Calculated properties

At the r2SCAN level, β-Ga₂O₃(2̄01) with a Ti₂N overlayer shows an interface energy E_int of -2.56 J m⁻². At the r2SCAN with HSE06 band edges level, NiBi2 on 4H-SiC(0001) (remark: this method failed its lab check) shows an electron barrier height of 1.34 eV and a hole barrier height of 1.79 eV. According to r2SCAN+rVV10 with HSE06 band edges, a bcc Li(110) contact to fluorite CaF₂(111) (remark: this method failed a lab check: a barrier's change between two metals on one substrate) has an electron barrier height of 1.47 eV and a hole barrier height of 8.02 eV. At the r2SCAN+rVV10 level, an InSe(0001) [P6̄m2]/orthorhombic GeS(001) junction shows an interfacial work of separation of 0.20 J m⁻², a shortest interatomic distance across the interface of 3.30 Å and a dipole potential step across the interface of 0.01 eV. At the r2SCAN level, CdTe(001) with a Ta overlayer shows an interface energy E_int of 0.69 J m⁻². At the r2SCAN+rVV10 level, a bcc Cr(110)/orthorhombic As₂O₅(100) junction shows a shortest interatomic distance across the interface of 1.83 Å and a dipole potential step across the interface of -1.32 eV. At the r2SCAN+rVV10 level, Pm-3m PrHg(110) on F-43m SiGe(110) shows a shortest interatomic distance across the interface of 2.96 Å and a dipole potential step across the interface of -1.50 eV. According to r2SCAN, crystalline Ti3VC4 on amorphous HfO2 with 7 O/nm² between them (remark: a learned potential made the glass) has a metal work function after separation from the dielectric of 5.352 eV. At the HSE06 with spin–orbit coupling level, the Si₀.₀₃₁₂₅Ge₀.₉₆₈₇₅/In₀.₃₁₂₅Al₀.₁₈₇₅Ga₀.₅P heterojunction, strained to Ge (110) shows a valence band offset (Si₀.₀₃₁₂₅Ge₀.₉₆₈₇₅ relative to In₀.₃₁₂₅Al₀.₁₈₇₅Ga₀.₅P) of 1.111 eV, a calculated energy gap of Si₀.₀₃₁₂₅Ge₀.₉₆₈₇₅ of 0.724 eV and a calculated energy gap of In₀.₃₁₂₅Al₀.₁₈₇₅Ga₀.₅P of 2.205 eV. At the r2SCAN+rVV10 level, a tetragonal TiSb₂(101)/trigonal BaZnO₂(101̄0) junction (remark: this method failed a lab check: work of separation) shows an interfacial work of separation of 1.50 J m⁻². According to r2SCAN, a film of a-P₂O₅ on InGaSb₂ (remark: a learned potential made the glass; this method failed its lab check) has a density ρ of the insulating film of 1.923 g/cm3 and an optical permittivity of the dielectric of 1.993. At the r2SCAN with hybrid band edges, after melting in r2SCAN level, a film of a-ZrO₂ on InGaAs₂ (remark: this method failed its lab check) shows a conduction band offset (ZrO₂ relative to InGaAs₂) of 2.298 eV and a valence band offset (InGaAs₂ relative to ZrO₂) of 2.629 eV. At the r2SCAN+rVV10 level, a trigonal MgI₂(011̄1)/tetragonal MnF₂(100) junction shows an interfacial work of separation of 0.35 J m⁻², a shortest interatomic distance across the interface of 1.97 Å and a dipole potential step across the interface of -0.26 eV. At the r2SCAN+rVV10 level, a tetragonal Zr₃GeO₈(001)/trigonal CaZn₂As₂(0001) junction shows an interfacial work of separation of 0.51 J m⁻², a shortest interatomic distance across the interface of 2.17 Å and a dipole potential step across the interface of -0.76 eV. According to HSE06 with spin–orbit coupling, Hg0.625Mg0.375Se/MgS0.4375Te0.5625 on Hg0.625Mg0.375Se(001) has a conduction band offset (MgS₀.₄₃₇₅Te₀.₅₆₂₅ relative to Hg₀.₆₂₅Mg₀.₃₇₅Se) of 1.809 eV, a valence band offset (Hg₀.₆₂₅Mg₀.₃₇₅Se relative to MgS₀.₄₃₇₅Te₀.₅₆₂₅) of 0.110 eV, a calculated energy gap of Hg₀.₆₂₅Mg₀.₃₇₅Se of 0.945 eV and a calculated energy gap of MgS₀.₄₃₇₅Te₀.₅₆₂₅ of 2.864 eV. According to r2SCAN+rVV10, a cubic CdTe(111)B/rhombohedral Tl₂O(0001) junction has an interfacial work of separation of 0.42 J m⁻², a shortest interatomic distance across the interface of 2.85 Å and a dipole potential step across the interface of 0.73 eV. At the HSE06 level, MoSi₂(110)/Si(001), Cl interstitial at the interface (sheet concentration of 1.12×10¹⁴ atoms/cm²) (remark: another sort of site lies lower; an idealized interface; the same calculation in r2SCAN failed its lab check) shows an interface segregation energy E_seg with respect to bulk Si of -2.44 eV, an interfacial segregation energy relative to bulk MoSi₂ of -7.95 eV, a partition energy ΔE_part (MoSi₂ − Si) of 5.51 eV and a Δφ_Bn, doped minus clean interface of 0.08 eV. According to r2SCAN+rVV10, a monoclinic Al₂O₃(100)/tetragonal ZnSiAs₂(100) junction has an interfacial work of separation of 0.21 J m⁻², a shortest interatomic distance across the interface of 2.96 Å and a dipole potential step across the interface of 0.26 eV. According to r2SCAN, interfacial As impurity on an silicon lattice site, TiC(111) on 4H-SiC(0001̄) (sheet concentration of 0.76×10¹⁴ atoms/cm²) (remark: a nearly equal site gives another shift; the reference site may not be converged; an idealized interface; this method failed its lab check on Si and Ge) has a dopant segregation energy, 4H-SiC bulk to interface of -0.25 eV. According to r2SCAN+rVV10, the interface between Cu(001) and Zr-terminated SrZrO₃(010) has an interfacial distance of 1.90 Å. According to dielectric-dependent hybrid r2SCAN, lead(II) selenide (PbSe) (Fm3̄m) has a calculated E_g^SOC of 0.40 eV. In the lab, it shows a band gap of 0.26 eV (rocksalt, direct). According to r2SCAN with HSE06 band edges, LaSn3 on AlP(110) (remark: this method failed its lab check) has an electron barrier height of 0.93 eV and a hole barrier height of 1.33 eV. According to r2SCAN with HSE06 band edges, InAlAs₂(001) with a Ta₃B₄ overlayer (remark: this method failed its lab check) has an electron barrier height of 0.58 eV and a hole barrier height of 0.78 eV. According to r2SCAN with HSE06 band edges, Ga₂AsP(110) with a Ru overlayer (remark: this method failed a lab check: a barrier's change between two contacts on one III–V crystal; this method failed a lab check: a barrier's change between two nitrides or other such compounds on Si or Ge) has an electron barrier height of 0.89 eV and a hole barrier height of 0.92 eV. According to r2SCAN, Hf3W on amorphous HfSiO4 (remark: a learned potential made the glass; this method failed a lab check: effective work function on HfO₂) has an effective metal work function of 3.881 eV. At the r2SCAN+rVV10 with HSE06 band edges level, cubic PbSe(110) on top of monoclinic As₂Se₃(010) shows a valence band offset (PbSe relative to As₂Se₃) of 1.14 eV. At the r2SCAN level, Al impurity on a mixed (Ge,Si) site at the interface between CoSi₂(001) and Si₀.₅Ge₀.₅(001) (sheet concentration of 1.62×10¹⁴ atoms/cm²) (remark: an idealized interface; this method failed its lab check) shows a Δφ_Bn, doped minus clean interface of 0.13 eV. According to r2SCAN+rVV10, the interface between Cu(111) and LaInO₃(001) has an interfacial distance of 1.74 Å. According to r2SCAN+rVV10, a cubic FeNi₃(100)/tetragonal ZrO₂(001) junction (remark: this method failed a lab check: work of separation) has an interfacial work of separation of 1.93 J m⁻². According to r2SCAN+rVV10, an orthorhombic FeAl₆(001)/β-NaN₃(112̄0) junction has a shortest interatomic distance across the interface of 1.93 Å and a dipole potential step across the interface of 1.65 eV. At the HSE06 level, F-43m CuBr(110) on I-42d CuAlSe2(110) (remark: this method missed its lab check) shows a valence band offset (CuBr relative to CuAlSe₂) of 0.02 eV and a conduction band offset (CuBr relative to CuAlSe₂) of -0.10 eV. According to HSE06 with spin–orbit coupling, the AlN/In₀.₁₂₅Al₀.₈₇₅N heterojunction, strained to Al₀.₁₈₇₅Ga₀.₈₁₂₅N (0001) has a conduction band offset (In₀.₁₂₅Al₀.₈₇₅N relative to AlN) of -0.774 eV, a calculated energy gap of AlN of 5.183 eV and a calculated energy gap of In₀.₁₂₅Al₀.₈₇₅N of 4.377 eV.